Pd (Fm-3m, no. 225), O trapped at a vacancy, O coordinated by 3 Pd, vacancy formation energy included, O from H2O releasing H2
functional: RPBE on rescaled r2SCAN geometries
remark: not checked against measurements; run without spin, though r2SCAN would give the crystal moments
solution energy (without zero-point energy): 3.57 eV
solution energy (with zero-point energy from r2SCAN): 3.35 eV

RuTi (Pm-3m, no. 221), Co_Ru defect, chemical potentials bounded by the elemental phases or spontaneous vacancy formation, competing compounds not considered
functional: optB86b-vdW on r2SCAN geometries
remark: not checked against measurements
solution energy (Ru-rich, Co from bulk Co): 0.88 eV
solution energy (Ti-rich, Co from bulk Co): -0.65 eV

RuAl (Pm-3m, no. 221), Fe_Al defect
functional: PBEsol on r2SCAN geometries
remark: not checked against measurements
solution energy (against bulk Fe and bulk Al): 1.37 eV

interstitially incorporated Al in amorphous Al3O3N, charge state +1, E_F at midgap, averaged over the lowest-energy site of each cell
functional: HSE06 on r2SCAN geometries
remark: not checked against measurements; a learned potential made the glass
solution energy (against a free Al atom): -3.20 eV

interstitially incorporated Mo in amorphous Ta2O5, charge state +1, E_F at midgap, averaged over the lowest-energy site of each cell
functional: r²SCAN
remark: not checked against measurements; a learned potential made the glass
solution energy (against bulk Mo): 1.09 eV
solution energy (against a free Mo atom): -4.53 eV

CoSi2 (Fm-3m, no. 225), Ni_Co defect
functional: PBEsol on r2SCAN geometries
remark: not checked against measurements
solution energy (against bulk Ni and bulk Co): 0.00 eV

amorphous Al2O3, one Kr atom, at one cell's lowest site, centred 2.5 Å from the nearest atom of the undisturbed glass, closest contact Kr to O 2.72 Å
functional: r2SCAN+rVV10
remark: not checked against measurements; a learned potential made the glass; bonds of the glass change
solution energy (from the free gas, negative if bound): 2.20 eV
zero-point correction to the solution energy: 0.03 eV

vitreous SiO2, one CO molecule, most stable location in one simulation box, center-to-nearest-atom distance in undisturbed glass: 3.34 Å, shortest contact: C···O 3.23 Å
functional: r2SCAN on r2SCAN+rVV10 geometries
remark: not checked against measurements; a learned potential made the glass
solution energy (from the free gas, negative if bound): -0.12 eV